According to r2SCAN meta-GGA, the recoil ejection of MoH from the surface of initially clean Mo(110) with 10.7 H atoms added per nm² (kick along the outward normal to the group MoH as a whole with ligands that it shared with its neighbours, which has 10 Mo-Mo, 2 Mo-H and 2 H-Mo bonds to the surface and whose Mo lies 1.06 Å below the highest atom, 0.84 nm² cell at 0 K) has a mean length of its Mo-Mo bonds to the surface before the kick of 2.88 angstrom, a mean length of its Mo-H bonds to the surface before the kick of 1.98 angstrom, a mean length of its H-Mo bonds to the surface before the kick of 2.02 angstrom, a d_Mo–H (intragroup, before kick) of 1.91 angstrom, a total Bader charge of the group before recoil of -0.07 e and a Bader partial charge on the recoil molybdenum atom before it is kicked of 0.35 e.